Relaxed structures from a DFT study of these cases:
- bulk polar (Pca21) Hf0.5Zr0.5O2; ordered alloy, stress-free
- bulk fcc Rh; stress-free
- a shorted capacitor of polar (Pca21) Hf0.5Zr0.5O2 (111) between Rh(111) electrodes; 6 cation planes thick, ordered alloy, fcc Rh strained to fit the film, abrupt single-domain model

They can include metastable forms, forms that only their symmetry keeps from distorting, and reference structures, such as a clean host or a free molecule. Many lattices were held, and may come from another functional. Learned potentials proposed many of the starting structures, and made any amorphous part.

A periodic stack of film and electrode (2 F, 12 Hf, 48 O, 35 Rh and 12 Zr atoms), relaxed in r2SCAN+rVV10 with its third lattice vector free:
109
Lattice="-3.4862 6.227 0 -7.2698 0 0 -3.0956 -1.5515 29.2519" pbc="T T T"
Hf -8.982 3.199 0.169
O -3.538 1.97 0.481
O -9.062 5.338 0.929
O -6.976 2.915 0.969
O -0.677 0.366 1.711
O -4.625 3.731 1.912
O -3.361 -0.036 2.064
O -9.167 3.168 2.267
O -5.51 1.139 2.752
Hf -3.592 2.01 2.757
Zr -7.323 2.061 2.905
Zr -8.711 5.243 3.009
Hf -5.205 5.314 3.091
O -6.968 4.08 3.5
O -1.809 1.171 3.807
O -10.534 5.083 3.875
O -4.158 2.519 4.622
O -8.093 5.835 4.94
O -6.868 2.082 5.057
O -5.387 5.296 5.219
O -9.003 3.278 5.63
Hf -7.059 4.114 5.74
Zr -3.552 4.178 5.842
Zr -1.446 1.143 5.931
Hf -5.202 1.223 6.032
O -6.966 -0.032 6.44
O -3.257 1.031 6.826
O -5.283 3.294 6.764
O -7.667 4.651 7.582
O -8.079 1.753 7.86
O -10.351 4.184 7.979
O -5.382 1.189 8.159
O -5.21 5.404 8.533
Hf -7.057 -0.003 8.642
Zr -3.548 0.069 8.789
Zr -4.908 3.25 8.883
Hf -8.702 3.346 8.988
O -3.157 2.09 9.409
O -8.801 5.414 9.734
O -6.743 3.227 9.76
O -7.702 0.607 10.471
O -4.198 3.963 10.744
O -3.05 0.043 10.871
O -8.856 3.308 11.13
O -5.21 1.42 11.243
Hf -3.295 2.081 11.628
Zr -7.013 2.203 11.64
Zr -8.396 5.392 11.846
Hf -4.832 5.493 11.861
O -6.5 4.243 12.335
O -6.733 -0.592 12.735
O -8.771 1.353 12.693
O -3.994 0.375 13.271
O -3.947 3.022 13.343
O -6.494 2.133 13.754
O -8.566 4.07 13.881
O -8.742 -0.736 14.192
Hf -6.569 4.185 14.381
Zr -8.221 1.224 14.659
Zr -10.39 4.343 14.674
Hf -4.705 1.42 14.796
O -6.403 0.251 15.449
O -10.018 1.955 15.45
F -3.822 -0.557 15.638
O -5.027 3.376 15.601
F -7.576 2.921 15.81
Rh -5.837 0.713 17.602
Rh -10.355 1.686 17.618
Rh -5.136 3.453 17.68
Rh -8.378 -0.131 17.762
Rh -7.816 2.538 17.845
Rh -9.86 4.332 17.763
Rh -7.226 5.241 17.789
Rh -4.207 0.512 19.827
Rh -6.217 2.256 19.847
Rh -6.827 -0.405 19.9
Rh -8.866 1.375 19.865
Rh -10.913 3.14 19.856
Rh -8.274 4.057 19.9
Rh -5.678 4.916 19.862
Rh -5.275 -0.685 22.032
Rh -7.304 1.095 22.029
Rh -4.687 1.974 22.027
Rh -9.344 2.866 22.042
Rh -6.729 3.763 22.049
Rh -11.381 4.639 22.044
Rh -9.935 0.19 22.051
Rh -8.364 -0.083 24.147
Rh -5.73 0.824 24.227
Rh -10.437 1.667 24.204
Rh -7.776 2.586 24.209
Rh -12.455 3.487 24.24
Rh -9.819 4.352 24.217
Rh -3.732 -1.004 24.255
Rh -6.826 -0.358 26.304
Rh -8.823 1.411 26.282
Rh -10.899 3.165 26.288
Rh -9.358 -1.2 26.403
Rh -4.213 0.457 26.365
Rh -6.282 2.301 26.401
Rh -8.333 4.036 26.441
O -10.927 2.864 28.234
O -4.212 0.033 28.383
O -8.762 -0.515 28.477
O -6.415 2.61 28.487
O -8.594 3.749 28.811
Hf -6.664 4.607 29.117
Zr -8.332 1.597 29.173
Zr -10.477 4.619 29.22

A periodic stack of film and electrode (2 F, 12 Hf, 48 O, 35 Rh and 12 Zr atoms), relaxed in r2SCAN+rVV10 with its third lattice vector free:
109
Lattice="-3.4862 6.227 0 -7.2698 0 0 0.454 -0.3388 29.6282" pbc="T T T"
Hf -9.024 3.269 0.229
O -3.413 1.974 0.502
O -7.043 3.004 0.916
O -8.946 5.306 0.886
O -0.555 0.359 1.722
O -4.64 3.66 2.016
O -3.344 0.029 2.154
O -1.901 3.215 2.295
O -5.492 1.154 2.794
Hf -3.561 2.021 2.806
Zr -7.272 2.115 2.877
Zr -8.676 5.285 3.012
Hf -5.167 5.335 3.058
O -6.962 4.112 3.512
O -1.706 1.213 3.807
O -3.228 5.078 3.894
O -4.079 2.487 4.69
O -8.098 5.832 4.985
O -6.819 2.124 5.081
O -5.361 5.318 5.195
O -8.966 3.289 5.702
Hf -7.018 4.14 5.741
Zr -3.508 4.214 5.843
Zr -1.413 1.166 5.921
Hf -5.169 1.243 6.052
O -6.96 0 6.463
O -5.229 3.336 6.776
O -3.216 0.991 6.854
O -7.584 4.628 7.628
O -8.079 1.74 7.912
O -3.04 4.232 8.021
O -5.356 1.214 8.174
O -5.182 5.414 8.625
Hf -7.029 0.031 8.686
Zr -3.508 0.096 8.801
Zr -4.893 3.292 8.885
Hf -8.649 3.365 8.986
O -3.162 2.114 9.416
O -8.73 5.449 9.735
O -6.701 3.131 9.813
O -0.34 0.536 10.572
O -4.264 3.901 10.816
O -3.037 0.09 10.971
O -8.827 3.34 11.13
O -5.182 1.295 11.575
Hf -3.239 2.149 11.605
Zr -7.01 2.2 11.734
Zr -8.367 5.394 11.839
Hf -4.845 5.47 11.972
O -6.6 4.219 12.405
O -1.502 1.345 12.694
O -2.897 5.328 12.784
O -3.921 2.809 13.371
O -7.657 6.028 13.772
O -6.593 2.187 13.884
O -5.021 5.5 14.147
O -8.617 3.529 14.468
Hf -6.723 4.27 14.565
Zr -3.232 4.269 14.737
Zr -1.063 1.289 14.789
Hf -4.884 1.374 14.78
O -6.524 0.119 15.344
O -2.961 1.691 15.448
O -5.052 3.391 15.496
Rh -5.878 0.488 17.34
Rh -7.31 4.962 17.418
Rh -3.187 1.432 17.458
Rh -7.868 2.339 17.464
Rh -5.262 3.234 17.494
Rh -2.617 4.11 17.53
Rh -4.673 5.874 17.518
Rh -4.307 0.263 19.549
Rh -1.67 1.141 19.629
Rh -6.319 2.015 19.587
Rh -3.715 2.912 19.612
Rh -5.772 4.696 19.609
Rh -8.35 3.817 19.666
Rh -3.127 5.582 19.66
Rh -2.731 -0.026 21.795
Rh -7.403 0.873 21.784
Rh -4.78 1.737 21.759
Rh -2.156 2.638 21.794
Rh -6.797 3.544 21.793
Rh -4.187 4.425 21.806
Rh -8.843 5.316 21.789
Rh -3.22 1.478 23.934
Rh -5.264 3.262 23.929
Rh -7.289 5.02 23.945
Rh -5.805 0.583 23.963
Rh -7.871 2.304 24.008
Rh -2.613 4.102 23.976
Rh -4.679 5.902 23.957
Rh -4.316 0.251 26.091
Rh -1.672 1.184 26.124
Rh -6.316 2.056 26.092
Rh -3.702 3.004 26.085
Rh -8.414 3.819 26.11
Rh -3.069 5.654 26.07
Rh -5.688 4.723 26.199
O -2.848 0.063 27.494
O -5.222 3.106 27.499
F -7.559 4.06 28.408
F -0.672 1.238 28.795
O -5.196 0.795 29.041
O -2.888 3.868 28.952
Zr -3.362 -0.312 29.539
O -5.068 4.971 29.521
Hf -3.024 5.81 29.499
Zr -4.74 2.842 29.559
